Calculated properties

According to transition-state theory on r2SCAN+rVV10, the reaction Ru(EtCp)* + H2 → RuH(EtCp)* + H* (with that H on an atom that held the fragment) on TiN(111), with a full layer of O in the places of the next N, and H on one O in three, carrying the product of O-H* + Ru(EtCp)(NC4H4) → O-Ru(EtCp)* + pyrrole (0.93 nm² periodic slab, gas held at 10 Pa) (remark: not checked against measurements; the precursor's own reaction is doubtful; the product can fall back, so it assumes a further step that takes 1 s) has a lg(r_net / s⁻¹) per site, competing pathways excluded, T = 150 °C of -16.2, a lg(r_net / s⁻¹) per site, competing pathways excluded, T = 250 °C of -15.2, a lg(r_net / s⁻¹) per site, competing pathways excluded, T = 350 °C of -14.5 and a lg(r_net / s⁻¹) per site, competing pathways excluded, T = 450 °C of -14.0.
According to transition-state theory on HSE06-D3(BJ)//r2SCAN+rVV10, the reaction C10H23Si* + H2 → C10H24Si + H* at a full inhibitor layer of (dimethylamino)dimethyl(octyl)silane (bound by SiMe2(nOct)(NMe2) + H* → SiC10H23* + C2H7N; 0.7 per nm²) on methylated amorphous SiO2 (a model of SiOCH), with 2.8 Si-CH3 and 1.4 OH per nm² (1.45 nm² cell, gas at 10 Pa) (remark: r2SCAN+rVV10 missed its lab check on layers' densities and losses; crowded by its periodic images; one patch of a glass that a learned potential made; the slab may have a lower form) has a lg(r_net / s⁻¹) per site, competing pathways excluded, T = 150 °C of -27.8, a lg(r_net / s⁻¹) per site, competing pathways excluded, T = 250 °C of -21.9, a lg(r_net / s⁻¹) per site, competing pathways excluded, T = 350 °C of -17.9 and a lg(r_net / s⁻¹) per site, competing pathways excluded, T = 450 °C of -15.0.
At the transition-state theory on ωB97M-V//r2SCAN+rVV10 level, the reaction Hf(NMe2)4 → HfC8H24N4(H)* (in which the surface's O-H bond parts, with what it took from the surface in brackets; Hf(NMe2)4 = tetrakis(dimethylamido)hafnium) at a full inhibitor layer of butanoic acid (bound by nPrCOOH + OH* → C4H7O2* + H2O; 5.0 per nm²) on amorphous HfO2 with 6.7×10¹⁴ OH/cm² (1.19 nm² periodic slab, gas held at 10 Pa) (remark: not checked against measurements; a higher saddle may lie on the way; a product has no bond to the surface, and might desorb; a surface atom is drawn up, over an unknown barrier; an unconfirmed saddle; one patch of a glass that a learned potential made; the product can fall back, so it assumes a further step that takes 1 s; with estimated vibrations) shows a lg(r_net / s⁻¹) per site, competing pathways excluded, T = 150 °C of -50.4, a lg(r_net / s⁻¹) per site, competing pathways excluded, T = 250 °C of -44.8 and a lg(r_net / s⁻¹) per site, competing pathways excluded, T = 350 °C of -40.9.
At the transition-state theory on rev-vdW-DF2//r2SCAN+rVV10 level, the reaction Ru(PhEt)(Et-chd) → Ru(Et-chd)* + PhEt* (Ru(PhEt)(Et-chd) = (1-ethyl-1,4-cyclohexadiene)(ethylbenzene)ruthenium) at a full inhibitor layer of butanethiol (bound by BuSH → C4H9S* + ½ H2; 6.1 per nm²), less one molecule per cell, on bare Cu(111) (1.48 nm² cell, gas at 10 Pa) (remark: not checked against measurements; a surface atom is drawn up, over an unknown barrier; from a constrained structure, not a true saddle; the final products' energy is unknown; the inhibitors move aside, over an unknown barrier; with estimated vibrations) shows a lg(r_net / s⁻¹) per site, competing pathways excluded, T = 150 °C of -34.3, a lg(r_net / s⁻¹) per site, competing pathways excluded, T = 250 °C of -28.0 and a lg(r_net / s⁻¹) per site, competing pathways excluded, T = 350 °C of -23.6.